{"compound": "TiFeIrAl", "space_group": "F4̄3m", "system": "hydrogen interstitial defect, defect formation energy minimized over growth conditions", "method": "r2SCAN with HSE06 band edges", "formation energy with the Fermi level at midgap [eV]": 1.80}
{"compound": "Y₇ScO₁₂", "space_group": "C2/c", "system": "(001) face, outermost layer YO₂, subsurface YScO₂, from the bulk band edges", "method": "DFT (r2SCAN)", "electron affinity (EA) [eV]": 0.9}
{"compound": "wurtzite GaN", "space_group": "P63mc", "system": "Cd on Ga's site next to In on Ga's site", "method": "hybrid DFT (HSE06)", "association energy (> 0 is attractive) for Cd(Ga) (q = +1) + In(Ga) (q = 0) ⇌ (Cd(Ga)–In(Ga)) (q = +1) [eV]": 0.01, "association energy (> 0 is attractive) for Cd(Ga) (q = 0) + In(Ga) (q = 0) ⇌ (Cd(Ga)–In(Ga)) (q = 0) [eV]": -0.01, "association energy (> 0 is attractive) for Cd(Ga) (q = -1) + In(Ga) (q = 0) ⇌ (Cd(Ga)–In(Ga)) (q = -1) [eV]": -0.06}
{"compound": "ScSbSe₃", "space_group": "P2₁/m", "system": "antimony antisite on the scandium site, defect formation energy minimized over growth conditions", "method": "r2SCAN+rVV10 with HSE06 band edges", "remark": "further charges may be stable", "defect formation energy ΔHD,q (q = 0, EF = EV) [eV]": 0.03}
{"compound": "CsCl-type CsI", "system": "(110) face, outermost layer CsI, subsurface CsI", "method": "r2SCAN+rVV10", "calculated band gap energy at the crystal face [eV]": 4.15}
{"compound": "SrMnCuGe₂", "space_group": "I4̄m2", "system": "(103) face, outermost layer Mn, subsurface Ge and, on the other side, outermost layer Cu, subsurface Ge", "method": "DFT (r2SCAN)", "average surface energy [J/m2]": 0.87, "average tensile surface stress (τ11 + τ22)/2 [N/m]": 0.5}
{"compound": "gamma-Y₂Si₂O₇", "system": "substitutional carbon impurity at the oxygen site, Wyck. 2a, frac. coords. 0 0 0, most defect-favoring growth limit", "method": "r2SCAN with HSE06 band edges", "remark": "further charges may be stable", "defect formation energy ΔHD,q (q = +4, EF = EV) [eV]": -5.42, "defect formation energy ΔHD,q (q = +3, EF = EV) [eV]": -2.27, "defect formation energy ΔHD,q (q = +1, EF = EV) [eV]": 2.06, "defect formation energy ΔHD,q (q = 0, EF = EV) [eV]": 3.68, "defect formation energy ΔHD,q (q = -1, EF = EV) [eV]": 7.43, "defect formation energy ΔHD,q (q = -2, EF = EV) [eV]": 12.10}
{"compound": "Zn2V2O7", "space_group": "P-1", "system": "(01-1) surface, ending in O over 2 O, from the bulk band edges", "method": "DFT (r2SCAN)", "electron affinity (EA) [eV]": 5.0}